HSE06 on r2SCAN geometries gives P_Si at the Si core of the vacancy-type Frank partial dislocation in SiC (P6₃mc) (4H polytype, b = 1/4[0001], ξ along ⟨11-20⟩, faulted (0001) plane, lowest-energy core among those searched, 12.3 Å line length per defect) (remark: not checked against measurements) a most stable charge state (at the core, Fermi level at mid-gap) of 1 e, a most stable charge state (in the bulk, Fermi level at mid-gap) of 1 e, a transition level above the bulk valence band (+1/0, at the core) of 1.78 eV and a transition level above the bulk valence band (0/-1, at the core) of 2.00 eV.